{"compound": "CdI2", "system": "sheet, +1.6% biaxial strain in its plane", "method": "HSE", "electron affinity [eV]": 3.49}
{"compound": "GeAsSe", "system": "sheet, +2% uniaxial strain in its plane, at right angles to a shortest lattice vector", "method": "GGA-PBE", "electron affinity [eV]": 3.93}